Crystal  Space group  Case  Method  Remark  Result  lab value
Cu3Se2S2  I213  -  r²SCAN  -  net spin moment 0.00 μB per atom  -
Zn7SnP6  P42/nmc  temperature: 300  Boltzmann equation in PET-MAD, on a structure that the potential relaxed and DFT didn't  -  MLIP-predicted mean relative line width of the phonon modes at 300 K from the Peierls-Boltzmann equation 10.09 %  -
Ba2BiIrO6  C2/m  -  r²SCAN  -  mean atomic volume 15.3 A^3/atom  -
rutile GeO2  P42/mnm  -  HSE  -  calculated E_g^dir 3.65 eV  band gap 4.6 eV (rutile)
B2S3  Imm2  -  a fit to the RPA's screening (on r2SCAN's bands)  -  range-separation parameter μ 1.38 Å⁻¹  -
schafarzikite-type ZnSb2O4(210) slab  -  -  r²SCAN  -  surface formation energy 0.39 J/m2  -
H-type La2Si2O7  P-1  -  r2SCAN0  -  calculated E_g^dir 8.06 eV; mass density 5.16 g cm⁻³; formation energy ΔE_cp relative to the most competing phases -50 meV atom⁻¹  La2Si2O7 (type G (pseudo-orthorhombic, P21/n), P21/c): density 4.61 g/cm³ (powder, 293 K, pycnometer)
Sr4BiSbTe(112) slab  I212121  -  r2SCAN+rVV10  may be polar  surface formation energy 0.69 J/m2  -